Calculated properties

gas-phase protolysis MoO2Br2 + (CH3)2NNH2 → MoO2(CH3N(CH3)NH)Br + HBr
functional: PW6B95-D3(BJ)//ωB97X-D3(BJ)
remark: the same calculation in ωB97M-V missed its lab check on activation energies
enthalpy of the singlet transition state relative to the separated reactants at 298 K: 10.2 kJ/mol

O–Si bond cleavage in adsorbed SiO, leaving O* and Si*, on Al3Ta(110) with Al termination
functional: harmonic transition-state theory on RPBE//rev-vdW-DF2
log10 of the forward rate constant in s⁻¹ at 200 °C: 11.9
log10 of the forward rate constant in s⁻¹ at 300 °C: 12.0
log10 of the forward rate constant in s⁻¹ at 400 °C: 12.1
log10 kb (s⁻¹ per site, unit coverages) at 300 °C: 9.3
base-10 logarithm of the reactive sticking coefficient at 300 °C: 0.0

Mo in #229, randomly placed P atoms on Mo sites, defect-to-lattice-site ratio 6.0:100
functional: PBEsol
closest P···P contact: 3.04 Å
minimum P–Mo nearest-neighbor distance: 2.46 Å
closest Mo···Mo contact: 2.60 Å

pristine copper (111) surface, one impact of a neutral 35 eV Ar atom, perpendicular incidence, nominal impact point 0.1 Å from the topmost Cu, incidence axis 0.10 Å from Cu in the top layer and 1.36 Å from Cu 2.1 Å below that layer, Ts = 0 K
functional: r2SCAN molecular dynamics
remark: not checked against measurements; a longer run might end differently; one trajectory, not a mean
number of broken bonds remaining in the slab: 0.00

amorphous HfO2 surface bearing 6.7 OH groups per nm², reaction O-H* + O-Hf(NMe2)3* → (O)2Hf(NMe2)2* + HNMe2 (later ligand exchange; following O-H* + Hf(NMe2)4 → O-Hf(NMe2)3* + HNMe2; the grafted Hf is bonded to one O and one OH of the surface), A = 1.19 nm² per surface cell
functional: HSE06-D3(BJ)//r2SCAN+rVV10
remark: not checked against measurements; one patch of a glass that a learned potential made
ΔE_rxn (separated products): -0.15 eV
energy of reaction to the separated products, best of the sites examined: -0.21 eV
energy change of reaction up to the adsorbed products: -0.74 eV
desorption energy E_des (gaseous product): 0.59 eV

monoclinic Ga2O3, N at the O position adjacent to an O-site vacancy, net charge -1, at one O lattice position having 3 Ga atoms 1.84 to 1.94 Å away and another having 4 Ga atoms 1.87 to 2.07 Å away
functional: r2SCAN
remark: such values missed their lab check
O 1s binding energy shift relative to defect-free bulk in the initial-state approximation (single atom 2.4 Å from the defect centre): -0.44 eV
initial-state O 1s ΔBE referenced to the defect-free host (1 atom, distance to defect center 2.5 Å, algebraic minimum over 2 nonequivalent sites at that distance): -0.53 eV
initial-state ΔEB(O 1s) w.r.t. perfect crystal (one atom at r = 2.5 Å from defect center, higher-valued of 2 site types at this r): -0.34 eV
O 1s binding energy shift relative to defect-free bulk in the initial-state approximation (single atom 3.0 Å from the defect centre): -0.05 eV
O 1s binding energy shift relative to defect-free bulk in the initial-state approximation (single atom 3.1 Å from the defect centre): -0.45 eV
O 1s binding energy shift relative to defect-free bulk in the initial-state approximation (single atom 3.3 Å from the defect centre): -0.54 eV

amorphous In-Ga-Zn-O (In:Ga:Zn = 4:2:3), In atom (with a share of the trapped electrons; neighbours O at 2.17, 2.21 and 2.27 Å; nearest metal In at 2.89 Å; 3.73 Å from the defect) at interstitial H (charge -1; as a hydroxyl; nearest metals Zn at 2.4 Å, Zn at 2.4 Å, Ga at 2.5 Å, Zn at 2.6 Å and Ga at 2.8 Å)
functional: HSE06 ΔSCF on r2SCAN geometries
remark: not checked against measurements; a learned potential made the glass; it may ionize in a larger cell; metals trap two of the electrons, and in HSE06 such forms are almost never as stable as charge +1; without the cell's charged background, about 0.2 eV higher per unit of positive charge
ΔBE(In 3d) relative to the In mean in the defect-free film: -0.37 eV

pristine rhodium (111) substrate, surface Rh atom (bonded to 9 Rh, and to Cl of the adsorbate; level with the adsorbate-free surface's top heavy atom; one of 4 alike) beside reacted NbCl5 (split into Cl4Nb (on Rh) and Cl (on Rh)), 1.01 nm⁻² coverage
functional: r2SCAN ΔSCF on r2SCAN+rVV10 geometries
remark: its lab check passed, but had no case like this; other products may be lower
Rh 3d5/2 core-level binding energy (CLBE, Fermi-level reference, aligned to one measured peak): 306.91 eV
XPS chemical shift of Rh 3d5/2 from the substrate component: -0.31 eV
initial-state contribution to the substrate-referenced rhodium 3d5/2 binding-energy shift: -0.39 eV
final-state contribution to the Rh 3d5/2 core-level shift relative to the substrate peak: 0.08 eV

clean TiN(100) surface, reaction Mo(PhEt)2 → C16H19Mo* + H* (by C-H scission, on the surface's metal atoms; Mo(PhEt)2 = bis(ethylbenzene)molybdenum) at a full inhibitor layer of 3-hexyne (bound by hexyne → C6H9* + ½ H2; 2.8 per nm²), less one molecule per cell,, A = 1.78 nm² per cell
functional: r2SCAN+rVV10
remark: not checked against measurements; a spectator ligand has slipped on or left its metal; a structure isn't fully relaxed
E(adsorbed products) − E(separated reactants): 0.20 eV

a-InGaZnO4 (cooling rate 270 K/ps), metal with a share of the trapped electrons at an O vacancy holding one H (charge -1; with two electrons trapped on metals)
functional: LAK on r2SCAN geometries
remark: such values missed their lab check; a learned potential made the glass; most sites may ionize in a larger cell; some sites include a lasting rearrangement of the glass; most sites are probably less stable than at charge +1
mean abs(C_Q) of ⁷¹Ga for 4 sites with Ga as that atom: 20.5 MHz
minimum absolute ⁷¹Ga quadrupolar coupling constant C_Q among 4 sites where that atom is Ga: 18.1 MHz
maximum absolute ⁷¹Ga quadrupolar coupling constant C_Q among 4 sites where that atom is Ga: 24.5 MHz
SD (1σ) of absolute ⁷¹Ga C_Q values (4 Ga sites): 2.9 MHz

In-Ga-O in the amorphous phase (In:Ga at. ratio 1:2), O atom (bonded to 1 In and 2 Ga; to 2 In and 2 Ga without the defect; 3.92 Å from the defect) at an O vacancy (charge +2; the missing O was bonded to 1 In and 2 Ga; nearest metals Ga at 1.7 Å, Ga at 1.9 Å, In at 2.2 Å, In at 3.2 Å and Ga at 3.5 Å)
functional: r2SCAN
remark: not checked against measurements; a learned potential made the glass; without the cell's charged background, about 0.2 eV higher per unit of positive charge; with the core hole its sign may differ
O 1s binding energy shift in the initial-state approximation, relative to the O mean in the pristine film: -0.17 eV
initial-state contribution to the O 1s binding energy shift, referenced to the same atom with no defect present: 0.22 eV

gaseous SnF4(PMe3), name: tetrafluoro(trimethylphosphine)tin
functional: B2GP-PLYP-D3(BJ)//ωB97X-D3(BJ)
remark: not checked against measurements
vertical ionization potential: 10.53 eV
ionization energy (adiabatic): 8.97 eV
electron affinity E(optimized neutral) − E(optimized anion): 1.23 eV
vertical detachment energy (VDE) of the anion: 2.69 eV

bare (001) surface of C54-TiSi2, surface Si atom (bonded to 2 Si and 3 Ti, and to O of the adsorbate; level with the adsorbate-free surface's top heavy atom) beside intact adsorbed acetone, 0.64 nm⁻² coverage
functional: r2SCAN ΔSCF on r2SCAN+rVV10 geometries
remark: its lab check passed, but had no case like this; the thin slab distorts; the surface is metastable, as it has a lower form
Si 2p3/2 core-level binding energy (CLBE, Fermi-level reference, aligned to one measured peak): 99.81 eV
XPS chemical shift of Si 2p3/2 from the substrate component: 0.83 eV
initial-state contribution to the substrate-referenced silicon 2p3/2 binding-energy shift: 0.80 eV
final-state contribution to the Si 2p3/2 core-level shift relative to the substrate peak: 0.03 eV

Si-terminated ZrSi2(021) surface with an adsorbed SiH3 layer (lattice constants c < a < b), in-plane cell area 0.92 nm²
functional: optB88-vdW//rev-vdW-DF2
remark: not checked against measurements
mean energy of formation per adsorbate from SiH4(g) and H2(g) at 7.6 per nm²: -0.41 eV

amorphous In-Ga-Zn-O (In:Ga:Zn = 5:1:6), H atom (neighbours Zn at 1.74 Å (which has 4 O); nearest O at 2.26 and 2.46 Å) at interstitial H (charge 0; as H on metal; nearest metals Zn at 1.7 Å, In at 2.5 Å, Zn at 3.1 Å, In at 3.1 Å and In at 3.3 Å)
functional: r2SCAN
remark: a learned potential made the glass; the structure isn't a minimum in HSE06; this form is never the stable one in HSE06
Ns↑ − Ns↓ in the atom's PAW sphere: 0.210 electrons

w-Al0.75Sc0.25N with 6.25% O on the anion sublattice and 2.08% compensating vacancies on the cation sublattice, (0001)-oriented film at -2% biaxial strain, single Al35Sc12N45O3 special quasirandom structure
functional: PBEsol
remark: the same calculation in r2SCAN+rVV10 missed its lab check
electromechanical coupling coefficient k_t²: 8.7 %

the gas-phase reaction Ru(C2H5)Cp(CO) + Si(OH)(NH2)3 → RuH(OSi(NH2)3)(C2H5)Cp(CO), second reactant: a molecular model of a silanol on nitride; surface modeled: silicon nitride
functional: r2SCAN-D4//ωB97X-D3(BJ)
remark: not checked against measurements
enthalpy of the singlet transition state relative to the separated reactants at 298 K: 61.4 kJ/mol

H interstitial in amorphous In-Ga-Zn-O (In:Ga:Zn = 3:2:1), charge +1, hydroxyl configuration, O coordinated to Ga at 1.93 Å and In at 2.23 Å, second-nearest O to H at 1.75 Å
functional: r2SCAN
remark: a learned potential made the glass; this method's wavenumbers just missed their lab check
O-H stretching frequency in the harmonic approximation: 3291 cm^-1
bond length d(O-H): 0.987 Å
Bader charge of H: 0.61 e

TeOCl2⁺ formation from gas-phase TeO2Cl2 (e⁻ + TeO2Cl2 → TeOCl2⁺ + O + 2e⁻)
functional: r2SCAN-D4//ωB97X-D3(BJ)
remark: not checked against measurements
thermochemical onset at 0 K: 12.33 eV

adsorbate-free Si(100) with buckled Si-Si dimers in a p(2×2) arrangement, surface Si atom (bonded to 3 Si, and to C of the adsorbate; 0.4 Å below the adsorbate-free surface's top heavy atom; one of 2 alike) beside intact adsorbed C2H2, 0.85 nm⁻² coverage
functional: HSE06 ΔSCF on r2SCAN+rVV10 geometries
Si 2p3/2 binding energy (referenced to the vacuum level of the adsorbate-free surface, calibrated to one measured line): 104.17 eV
XPS chemical shift of Si 2p3/2 from the substrate component: -0.12 eV

gaseous CaCl, name: calcium monochloride
functional: binary-encounter-Bethe (BEB) theory on Hartree-Fock orbitals with an ωB97M-V threshold
remark: not checked against measurements
electron-impact TICS at 50 eV: 8.32 Å²
electron-impact TICS at 70 eV: 7.88 Å²
electron-impact TICS at 100 eV: 7.01 Å²
electron-impact TICS at 200 eV: 4.94 Å²
electron-impact TICS at 500 eV: 2.66 Å²
electron-impact TICS at 1000 eV: 1.56 Å²

the reaction CH3CHCHC(CH3)O* → CH3CCHC(CH3)O* + H* on Al/Ir-terminated IrAl(110)
functional: RPBE//rev-vdW-DF2
activation energy from the adsorbed reactant: 0.88 eV
TS energy vs. gas-phase reactant: 0.49 eV

IrO + H⁺ + 2e⁻ channel in the electron ionization of gas-phase Ir(O)H
functional: CCSD(T)//ωB97X-D3(BJ)
remark: not checked against measurements; some of this molecule's thresholds have a large triples correction; a ground state's spin is unsure
thermochemical onset at 0 K: 16.73 eV

intermediate in the aqueous oxidation of the Si-Si bond of SiH2(OH)-Si(SiH3)2GeH3 (a cluster model of SiGe) by HO2⁻, 3 further explicit waters, etchant at 1 mol/L, multistep oxidation; at this point: adduct
functional: B3LYP-D4/C-PCM
length of the Si–Si bond to the leaving group: 2.400 Å

isolated neutral N–Ti atom pair, lowest state found, referenced to the free atoms
functional: scalar-relativistic Hartree-Fock
remark: not checked against measurements
pair potential V(r) at r = 1.4 Å: 1.433 eV

monoclinic ZrO2, Mn interstitial defect
functional: HSE06
remark: a lower state may be missing; this method missed its lab check on levels
zero-phonon line (ZPL) for electron capture at q = +3: 2.95 eV
E_rel (e⁻ capture at q = +3): 1.12 eV
⟨ħω⟩ (e⁻ capture, initial q = +3): 63 meV
lower bound on the Huang–Rhys factor S for electron capture in charge state +3: 17.8
classical barrier height Eb for radiationless electron capture at defect charge +3: 0.75 eV
peak photon energy emitted if electron capture by the +3 charge state is radiative: 1.83 eV

B4 ZnO, Sb at the Zn position, charge +2, spin 1/2, about C3v symmetry, nucleus: Zn with 4 O at 1.96 to 2.05 Å, 5.16 Å from the atom with the most spin
functional: HSE06
remark: this charge is never the stable one; the isotropic part lacks core polarization
principal component of A(⁶⁷Zn) with the smallest absolute value: 2.00 MHz
intermediate-magnitude principal value of the ⁶⁷Zn hyperfine tensor: 2.00 MHz
largest-magnitude principal value of the ⁶⁷Zn hyperfine tensor: 2.68 MHz

clean (111) surface of platinum, tricarbonyl(trimethylenemethane)ruthenium adsorbed on a full inhibitor layer of (dimethylamino)trimethylsilane (bound by SiMe3(NMe2) → SiC5H14N* + ½ H2; 1.8 per nm²), less one molecule per cell,, A = 1.67 nm² per cell
functional: transition-state theory on r2SCAN+rVV10
remark: not checked against measurements; with estimated vibrations
activation energy for molecular desorption from the Arrhenius equation at 250 °C: 4.08 eV
log₁₀ of the Arrhenius prefactor for desorption of the intact molecule, in s⁻¹, at 250 °C: 18.9
common logarithm of k_des in s⁻¹ for the molecularly adsorbed species leaving intact at 150 °C: -29.7
common logarithm of k_des in s⁻¹ for the molecularly adsorbed species leaving intact at 250 °C: -20.4
common logarithm of k_des in s⁻¹ for the molecularly adsorbed species leaving intact at 350 °C: -14.1

wurtzite ZnO with Si on 2.08% of the cation sites and compensating vacancies on 2.08% of the cation sites, stress-free, one quasi-random Zn46SiO48 cell
functional: LDA
remark: not checked against measurements
a-axis length: 3.186 Å
cell parameter c: 5.141 Å

(Li, P)-codoped w-GaN with Li on 8.33% and P on 8.33% of cation sites, single-domain, fully relaxed Ga40Li4P4N48 supercell, one special quasi-random structure
functional: LDA
remark: the same calculation in r2SCAN+rVV10 missed its lab check
d31 piezoelectric coefficient: -1.6 pm/V
d15 piezoelectric coefficient: -3.4 pm/V

4H-SiC in P63mc, interstitial N next to interstitial N, 4H polytype, charge +1, spin 1/2, about C1 symmetry, nucleus: N with 2 C at 1.42 to 1.43 Å and 1 Si at 1.67 Å, part of the defect and with the most spin
functional: HSE06
remark: this charge is never the stable one
p-orbital spin population in the atom's PAW sphere: 0.159 electrons

the gas-phase reaction SnMe3(dmae) → SnMe3 + dmae, dmae: 2-dimethylaminoethoxo
functional: PBE0-D3(BJ)
d_reactant(Sn-O), leaving ligand: 1.993 Å
d_reactant(Sn-N), leaving ligand: 3.118 Å
total Wiberg-Mayer bond order to the leaving ligand: 0.74
inverse compliance constant of the breaking bond: 274 N/m
Bader fragment charge of the leaving ligand before dissociation: -0.66 e
bond snapping energy (electronic, unrelaxed fragments): 369 kJ/mol